First-principles data

| Crystal | Functional | Remark | Work of separation [J/m²] |
|---|---|---|---|
| tetragonal TiAl(101)/orthorhombic BaPdS2(110) interface | r2SCAN+rVV10 | this method failed a lab check: work of separation | 2.54 |